DFT results

Within r²SCAN, Na8TiAs4 in Fd-3m is found to have a formation energy of -0.7 eV per atom.

RuSm<sub>3</sub> in No. 62 was studied in r²SCAN, where its mean atomic volume equals 28 Å³ per atom.